pyroxene-type BiGaO3(001) surface, 9.9 Å slab by GGA-PBEsol → valence band maximum below the vacuum level 4.56 eV
corundum-type titanium(III) oxide [R-3c], Au-for-Ti substitution (Au_Ti), dopant: Au, 6.25% by r²SCAN (remark: doubtful: the average over energy may be far from the value at the Fermi level itself, and can even change the other way) → density of states within about 0.4 eV of the Fermi energy 0.458 states/eV per atom
Au1 Pt2(0001) surface [P-3m1], 20.9 Å slab by HSE (remark: doubtful: it includes the strain energy of another functional's geometry) → surface energy per unit area 1.41 J m⁻²
Ni3Sn2Sb2 [Cm] by MACE-MPA-0 (machine-learned potential) → G_VRH 44.51 GPa, Hill Young's modulus EH 116.0 GPa, Poisson's ratio from the Hill-averaged bulk and shear moduli 0.303, isotropic aggregate VP 4.334 km s⁻¹, S-wave velocity of the polycrystalline material 2.305 km s⁻¹, ΘD (elastic) 289.4 K
InSbO3 [R-3] by r²SCAN → hole conductivity effective mass (directional harmonic mean) 2.101 m₀
Ba2 O2 Se1 Te1 Zn2 [P3m1], As-for-Se substitution (As_Se), sublattice concentration 1/4 by HSE → calculated widest gap in the density of states around EF 2.517 eV, calculated energy gap between occupied and unoccupied states 0.000 eV
Al3 Fe1 La3 Si2 [P-62m] by PBEsol+DMFT → largest screened d-shell local moment in the paramagnetic phase 0.873 Bohr magnetons, largest instantaneous d-shell magnetic moment 1.973 Bohr magnetons, mass enhancement factor 1.524
ordered Cs2Rb2Zn0.5Hg0.5Bi2 [C2/m] by HSE → volume per atom 55.1 Å3/atom
InGa3Se4, sheet by HSE (remark: doubtful) → E_vac − E_CBM 3.82 eV
As3 Ge1 La6 S2 [P-1], neutral native S interstitial (S_i), relative to the pure elements, supercell of 36 atoms by HSE (remark: doubtful: it includes the strain energy of another functional's geometry) → formation energy -0.50 eV
ScBiRu2O6 [R3], neutral Ru vacancy (site 1 of 2), 30-atom cell, from the pure elements by SevenNet-l3i5 (machine-learned potential) → formation energy -1.05 eV
Co1 Mn4 Pt3 [Pmmm] by r²SCAN → total magnetic moment per atom 2.30 μB/atom
Al3 Ga3 In1 Sb7 [P1], neutral interstitial O (O_i), calculated in a cell of 28 atoms by AM05 → calculated widest gap in the density of states around EF 0.457 eV, calculated energy gap between occupied and unoccupied states 0.457 eV
xifengite (Fe5Si3) by HSE → density of states within about 0.4 eV of the Fermi energy 0.240 states/eV per atom, spin polarization near the Fermi level -23.45 %, largest local magnetic moment (spin contribution) 2.530 Bohr magnetons; vs experiment: ordered moment = 1.05 μB (Mn5Si3 type, for Fe, one of two inequivalent Fe sites)
Ba5 Bi5 Ga2(110) surface [C2/m], 4.5 Å slab by DFT-LDA → WF 2.50 eV
Al3 In1 N3 P1 [P3m1], Se-for-P substitution (Se_P), sublattice concentration 1/4 by HSE → density of states within about 0.4 eV of the Fermi energy 0.051 states/eV per atom
Co1 Sc2 Si2(100) surface [P4/mbm], 12.2 Å slab by GGA-PBEsol → WF 3.59 eV
Nb2 Si2 V1 [P4/mbm] by r²SCAN → formation energy per atom -0.66 eV per atom
chalcopyrite silver indium sulfide [I-42d], Ta-for-In substitution (Ta_In), sublattice concentration 1/8 by r²SCAN (remark: doubtful: the moment doesn't fit the electron count, so bands are partly filled on this k-mesh) → calculated widest gap in the density of states around EF 1.020 eV, calculated energy gap between occupied and unoccupied states 0.000 eV; vs experiment: undoped AgInS2 (chalcopyrite, I-42d): band gap = 1.9 eV (298 K, low-temperature form)
ordered AlP0.25As0.75 [P-4m2], Be-for-Al substitution (Be_Al) (next to 4 As), sublattice concentration 1/16 by HSE (remark: doubtful: it includes the strain energy of another functional's geometry) → substitution energy E_sub 1.82 eV
Cs2 Mn1 Sn1 Te4 [P-1] by mBEEF → largest local magnetic moment (spin contribution) 4.401 Bohr magnetons
Fe1 Mn1 [P-6m2], Cr-for-Fe substitution (Cr_Fe), sublattice concentration 1/18 by BEEF-vdW → substitution energy E_sub 0.17 eV
ordered Mg0.5Hg0.25Zn0.25Se(100) surface [I-42m], 11.9 Å slab by PET-OMat-S+D3(BJ) (machine-learned potential) → surface energy per unit area 0.87 J m⁻²
Si5C3 [I-42m] by HSE → calculated widest gap in the density of states around EF 0.940 eV, calculated energy gap between occupied and unoccupied states 0.940 eV
ordered CdS0.2Te0.8 [Cm], Se-for-Te substitution (Se_Te) (site 4 of 4), sublattice concentration 1/12 by r²SCAN → substitution energy E_sub -0.36 eV
Ni1 Ta1 [P4/mmm], neutral interstitial B (B_i), 32-atom cell, Ni-rich growth conditions by r²SCAN → formation energy 0.22 eV
Au3 Ga2 Y1 [P-1], neutral Ga vacancy (V_Ga) (next to 5 Au), relative to the pure elements, supercell of 24 atoms by DFT-LDA (remark: doubtful: it includes the strain energy of another functional's geometry) → formation energy 1.62 eV
MgRuCoGe [F-43m] by SevenNet-l3i5 (machine-learned potential) → isotropic aggregate VP 5.450 km s⁻¹, S-wave velocity of the polycrystalline material 2.284 km s⁻¹, ΘD (elastic) 324.2 K
LaRhAl4Si2 [P4/mmm] by r2SCAN+SOC → density of states within about 0.4 eV of the Fermi energy 0.286 states/eV per atom
InNiF6 [R-3] by MACE-MPA-0 (machine-learned potential) → lowest optical phonon frequency at Γ (imaginary shown as negative) 104.0 cm⁻¹
Cu1 O2 Sm1 [R-3m] by N12 → total magnetic moment per atom 1.25 μB/atom
In4P3As [Pmm2], neutral In vacancy (next to 4 P), 32-atom cell by BEEF-vdW (remark: doubtful: the moment doesn't fit the electron count, so bands are partly filled on this k-mesh) → total spin magnetic moment of the cell 1.889 Bohr magnetons, largest local magnetic moment (spin contribution) 0.256 Bohr magnetons